Computed values

Crystal, Symmetry, Method, Formation enthalpy [eV/atom]
Sc3Pd2In, P4/mmm, DFT-r2SCAN, -0.79
Y3P2S, "Immm, orthorhombic", DFT-r2SCAN, -2.08
C26H20N2O2S4, "P-1, triclinic", r2SCAN+rVV10, -0.08
K3PdIn3O8, "R-3m, rhombohedral", DFT-r2SCAN, -1.60
Hg3TaSe2F6, "C2/m, monoclinic", r2SCAN+rVV10, -2.06
Ho2LuN3, "P-3m1, trigonal", DFT-r2SCAN, -2.05
La3Ni2Si3, "Cmcm, orthorhombic", DFT-r2SCAN, -0.74
Ba2AmWO6, "C2/m, monoclinic", r2SCAN+U, -2.95
InCrWO6, "P-31c, trigonal", r2SCAN+U, -2.18
RhZnGa2, Cmcm, DFT-r2SCAN, -0.39
Mg6Ag2Al, "Immm, orthorhombic", DFT-r2SCAN, -0.07
Eu3Mg5Si5, "Pnma, orthorhombic", DFT-r2SCAN, -0.46
NaPaS3, R-3, r2SCAN+rVV10, -1.71
K6ICl5, C2/m, r2SCAN+rVV10, -2.17
TlCuSc2S4, Cmcm, DFT-r2SCAN, -1.52
LuMg2Cr3S8, R-3m, DFT-r2SCAN, -1.44